Computed values

Formula	Case	Theory	Remark	Result
the aqueous cleavage of the Zr-O bond of ZrF3-OSi(OH)3 (a cluster model of a silicate of Zr) by HF	3 further explicit waters, etchant at 1 mol/L, a path on which the metal first binds the new group	ωB97M-V/SMD//B3LYP-D4	this method missed its lab check; the metal has fewer neighbors than in many solids, so may react far more easily than its film; the metal may hold too few waters; ωB97M-V's barriers on metals are below measured ones; forms with a further bridge, which can be much lower, were left out	Gibbs energy barrier at 25 °C (largest rise from the reactants or any minimum reached first) 31.1 kJ/mol; log10 of the Eyring rate per bond in s⁻¹ (25 °C, 1 mol/L of etchant) 7.4
hydroxylated α-Al$_{2}$O$_{3}$(0001) (15.3 bridging OH nm⁻²)	reaction O-H* + SnCl4 → O-SnCl3* + HCl (first ligand exchange), 1.37 nm² cell	RPBE//r2SCAN+rVV10	not checked against measurements	adsorption energy before reaction (negative if bound) 0.49 eV; reaction energy (from the separated reactants to the separated products) 0.59 eV; reaction energy (from the separated reactants to the separated products, at the best site found) 0.13 eV; reaction energy (from the separated reactants to the adsorbed products, before desorption) 0.63 eV; desorption energy of the gaseous product -0.04 eV